DFT results

GGA-PBE run on CdZnSe2 in R3m, (11-20) surface, 8.4 Å film finished: electron affinity (EA) = 4.2 eV
r2SCAN+rVV10 run on NbWSe4 in P-6m2, Cl substituting for Se (next to 3 W), 25% Cl finished: electronic DOS in a window of about ±0.4 eV centered on the Fermi energy = 0.715 states/eV per atom
GGA-PBEsol run on monoclinic ordered Mg0.25Zn0.75O(010) surface in Cm, monoclinic, slab thickness = 8.1 Å finished: E_vac − E_VBM = 5.9 eV
LAK run on TlGaTe2 in I4/mcm, (101) surface, 10.5 Å film finished: electron affinity (EA) = 3.9 eV